Simulation summary

r2SCAN ΔSCF on r2SCAN+rVV10 geometries run on hydroxylated wz-ZnO(0001) (5.6 μ-OH nm⁻²), surface Zn atom (bonded to 3 O, and to O of the adsorbate; 1.2 Å below the adsorbate-free surface's top heavy atom) beside the adsorbed product of the step O-ZnEt* + H2O → O-Zn(OH)* + C2H6 (earlier: ZnEt2 binds at O-H and loses Et as C2H6), coverage = 0.92/nm2 (remark: its lab check passed, but had no case like this; the slab has an unscreened polarization field; the product may have lower forms) finished: final-state component of the Zn 2p3/2 CLS (referenced to the substrate line) = 0.31 eV